DFT results

CrHg$_{2}$Cs$_{2}$Br$_{4}$ (I4/mmm) was studied in DFT-HSE06, where its theoretical E$_{g}$^dir equals 2.31 eV and its theoretical SOC-corrected band gap equals 2.20 eV.
C12H14CaN4O8 (C2/c) was studied in DFT-HSE06, where its theoretical E$_{g}$^dir equals 4.69 eV and its theoretical SOC-corrected band gap equals 4.65 eV.